MnTlAl2 (I4/mmm, #139); PET-OMat-S (machine-learned potential) (remark: not the ground state); lowest optical phonon frequency at Γ (imaginary shown as negative): 65.07 1/cm
CdAs2 (I4122, #98); r²SCAN; VRH shear modulus G: 21.99 GPa; modulus of elasticity (Hill average): 56.72 GPa; stiffness matrix element C11: 52.78 GPa; stiffness matrix element C12: 39.04 GPa; stiffness matrix element C13: 34.22 GPa